Hf2CuZn6 intermetallic [#164] by r²SCAN+D3(BJ)-ATM+SOC (remark: doubtful: it includes the strain energy of another functional's geometry) → heat of formation -0.17 eV atom⁻¹